First-principles data

1. Li4AgBr5 (space group R3m): DFT-r2SCAN calculated minimum direct band gap 2.993 eV
2. CaPt2Zn3 (space group P6/mmm): r2SCAN+D3(BJ) average volume per atom 17.0 Å³ per atom
3. ordered PbS0.75Se0.25 (space group I4/mmm): r2SCAN+SOC formation energy per atom -0.56 eV/atom
4. VPd2Au (space group P4/mmm), +1.5% uniaxial strain along [100]: AM05 D(E) averaged from about 0.2 eV below to about 0.2 eV above EF 0.879 states/eV per atom, mean carrier speed at the Fermi energy 4.092 10⁵ m/s
5. Ba2BiTaO6 (space group C2/m), +1% biaxial strain in the (100) plane: DFT-PBEsol lowest Γ-point phonon frequency excluding acoustic modes (imaginary reported as negative) 53.40 cm^-1, average high-frequency dielectric constant 5.689, zero-frequency electronic refractive index (directional average) 2.385
6. HgZn5S3Se3 (space group P3m1): DFT-r2SCAN directionally averaged hole effective mass (harmonic mean) 0.386 m₀
7. Hf3WO8 (space group Immm): DFT-r2SCAN D(E) averaged from about 0.4 eV below to about 0.4 eV above EF 0.507 states/eV per atom
8. Ca2Al3 (space group Immm): LDA (VWN) D(E) averaged from about 0.2 eV below to about 0.2 eV above EF 0.638 states/eV per atom
9. 2H-WSe2 (space group P63/mmc), +0.5% uniaxial strain along [11-20]: GFN1-xTB (tight binding) strain energy 0.262 meV/atom, σ_uniaxial (tensile > 0) 0.867 GPa
10. In3BPSb3 (space group R3m): PET-OMat-S (machine-learned potential) lowest Γ-point phonon frequency excluding acoustic modes (imaginary reported as negative) 29.34 cm^-1
11. FeCo3Pt2 (space group P2/m): EAM (force field) lowest Γ-point phonon frequency excluding acoustic modes (imaginary reported as negative) 56.76 cm^-1
12. ordered CdSn0.5Ge0.5As2 (space group I-42m): DFT (LDA) formation energy per atom -0.03 eV/atom
13. MnHfCl6 (space group R-3): DFT-r2SCAN ρ 3.801 g/cc, average distance from each atom to its closest neighbor 2.467 Å, length of lattice vector a 6.277 Å, c 17.14 Å, ⟨dNN⟩ (Cl site, 2-fold coordination) 2.496 Å
14. GaN (space group R3m), +1.6% biaxial strain in the (0001) plane: r2SCAN+D4 static k value 10.2 [experiment: unstrained GaN (hexagonal, P63mc): static permittivity 9 (298 K)]
15. Be2ZnCdSe4 (space group I-4): DFT (LDA) formation energy per atom -0.69 eV/atom
16. CaMg3H4P4 (space group P2): MACE-MPA-0 (machine-learned potential) (remark: doubtful: it relaxed to a cell whose proportions differ from the given one's by over 8%) average volume per atom 18.3 Å³ per atom
17. Ti2InN MAX phase: DFT-r2SCAN lowest Γ-point phonon frequency excluding acoustic modes (imaginary reported as negative) 67.36 cm^-1
18. ordered Cd0.5Hg0.5Te (space group R3m): DFT-HSE06 average volume per atom 35.3 Å³ per atom
19. HfV2C3 (space group P-3m1): DFT-PBEsol electrical resistivity at 300 K 62.8 μΩ·cm
20. ordered In0.5Al0.5Sb0.25As0.75 (space group P-4m2), -1.5% uniaxial strain along [001]: DFT-PBEsol (remark: without LO-TO splitting) maximum zone-center phonon frequency (no LO-TO splitting) 342 cm^-1
21. ordered TiPdGe0.5Si0.5 (space group R3m): DFT-PBEsol calculated energy gap 0.74 eV
22. TiMo2Si2C5 (space group R3m), -1% biaxial strain in the (0001) plane: DFT-r2SCAN D(E) averaged from about 0.2 eV below to about 0.2 eV above EF 0.415 states/eV per atom, strain energy 3.024 meV/atom, avg. in-plane stress (+ = tension) -4.024 GPa
23. AgTaCl6 (space group R-3): HISS (remark: without LO-TO splitting) maximum zone-center phonon frequency (no LO-TO splitting) 393 cm^-1
24. Si3As4 (space group P-43m): DFT-r2SCAN ρ 4.214 g/cc, average distance from each atom to its closest neighbor 2.398 Å, length of lattice vector a 5.329 Å, ⟨dNN⟩ (Si site, 4-fold coordination) 2.398 Å